At the hybrid DFT (HSE06) level, the (310) surface plane of Zn3Sb4O6F6 [I-43m, no. 217] (terminated by F (out of O2F2), with O (out of O2F2), Sb, Zn2F2, Sb, OF2 (out of O2F2) and ZnO2 beneath, from the bulk band edges) shows an E_vac − E_CBM of 3.98 eV.